Calculated properties

1. PtLi3 (Pmmm, orthorhombic): TPSS mean atomic volume 14.7 Å^3/atom